Q: What does HSE06 give for Al2PAs (R-3m)?
A: The computed E_gap is 0.0 eV.

Q: What does r2SCAN+SOC give for chlorine substituting for phosphorus (Cl_P) in Co2TaP2 (No. 164) (sublattice concentration 1/12)?
A: The DOS near EF (about ±0.4 eV) is 0.570 states/eV per atom.

Task: estimate the B1WC result for Ga4AlP3Sb2 (Cm).
Answer: computed max. energy gap near EF 1.338 eV and computed E_LUMO − E_HOMO 1.338 eV

Q: What does PBEsol give for a neutral copper-site vacancy (V_Cu) in AlCu3Nb2 (No. 194) (36-atom simulation cell, with respect to the elemental phases)?
A: The defect formation enthalpy ΔHf is 1.8 eV.

Q: What does HSE06 give for the (110) surface of SrMg2Au (Cmcm) (8.2 Å film) (remark: doubtful)?
A: The DOS near EF (about ±0.2 eV) is 0.683 states/eV per atom.

Q: What does PBEsol give for NiPt2Co (No. 139)?
A: The softest optical mode frequency at q = 0 (negative if unstable) is 105.5 cm⁻¹.

Task: estimate the MACE-MPA-0 (machine-learned potential) result for titanium substituting for cobalt (Ti_Co) in full-Heusler Co2FeGe (sublattice concentration 1/16).
Answer: substitution energy -0.1 eV

Q: What does HISS+SOC give for HgAg2SiSe3Te(010) surface (No. 8) (12.5 Å thin film) (remark: doubtful: it includes the strain energy of another functional's geometry)?
A: The surface energy is 0.3 J/m^2.